Calculated properties

When an ordered Sr$_{0.5}$Ca$_{0.5}$Si$_{2}$(1 0 0) slab (#119) (10.8 Å thick layer) is calculated with r2SCAN+SOC (remark: doubtful: it includes the strain energy of another functional's geometry), the γ$_{surf}$ is 0.85 J/m2.

When the (10-10) surface of La6GaSb2 (P-62m) (14.7 Å film) is calculated with SevenNet-l3i5 (machine-learned potential), the γ$_{surf}$ is 0.42 J/m2.

When a GaNi$_{3}$Mn(0 0 1) slab (#15) (8.2 Å thick layer) is calculated with DFT-r2SCAN (remark: doubtful), the γ$_{surf}$ is 1.74 J/m2.

When a Ga$_{3}$Pt$_{2}$Mg$_{4}$(1 1 0) slab (#12) (8.1 Å thick layer) is calculated with WC (remark: doubtful: it includes the strain energy of another functional's geometry), the γ$_{surf}$ is 1.25 J/m2.